DFT results

Cs2K2TiO4 [I-42m]; r2SCAN+rVV10; size of the K NMR quadrupolar coupling C_Q 10.2 MHz; maximum potassium nuclear quadrupole resonance (NQR) frequency 5.10 MHz; principal EFG component V_zz at the Ti site 0.165 ×10²¹ V/m²; electric field gradient asymmetry η at the titanium nucleus 0.00; size of the Ti NMR quadrupolar coupling C_Q 0.987 MHz; maximum titanium nuclear quadrupole resonance (NQR) frequency 0.211 MHz
Ba2AuGa2 [C2/c]; r2SCAN meta-GGA; electronic density of states N(E_F) with SO coupling 0.44 per eV per atom
MnInO3 [P6_3/mmc]; r2SCAN+U; net magnetic moment μ 0.00 μ_B/atom
CdAl4As4S [R3m]; r2SCAN meta-GGA; mean Bader charge on cadmium atoms 0.81 e; mean Bader charge on aluminum atoms 2.10 e; mean Bader charge on arsenic atoms -2.00 e; mean Bader charge on sulfur atoms -1.20 e
La2BiAs [P6_3/mmc]; r2SCAN+rVV10; wavelength of the reflectance dip 410 nm; reflectance at the dip 35 %
CuCrHfS4 [P2]; r2SCAN meta-GGA; volume per atom 18.5 Å³/atom
Sc2HfNi4Ge2Si2 [Immm]; r2SCAN meta-GGA; product of resistivity and electron mean free path along the least favourable axis 27.6 ×10⁻¹⁶ Ω m²
V4WAl [Cmmm]; r2SCAN meta-GGA; Fermi-level density of states 0.90 per eV per atom
Mn(NH3)2Br2 [C2/m]; r2SCAN+U+rVV10; energy separation to the next valence band of the same spin 0.56 eV
ZrTi2NbN4 [P2/m]; r2SCAN meta-GGA; 450 nm reflectance 52 %; 550 nm reflectance 81 %; 633 nm reflectance 87 %; 650 nm reflectance 88 %
Rb2ThI4Br2 [C2/m]; r2SCAN+rVV10; avg. Bader vol. (Rb) 32.0 Å3; avg. Bader vol. (Th) 22.0 Å3; avg. Bader vol. (I) 53.2 Å3; avg. Bader vol. (Br) 42.0 Å3
Tl2CeU2Se6 [C2/m]; r2SCAN+rVV10; magnitude of the Ce spin magnetic moment with spin-orbit coupling 1.03 μB; magnitude of the U spin magnetic moment with spin-orbit coupling 2.20 μB; total spin magnetic moment with spin-orbit coupling 5.75 μB per formula unit